{"compound": "SrPtGa", "space_group": "P213", "method": "r2SCAN", "mean atomic volume [Å3/atom]": 25.1}
{"compound": "VTe5", "space_group": "Cmcm", "method": "BEEF-vdW", "formation energy per atom [eV atom⁻¹]": -0.11}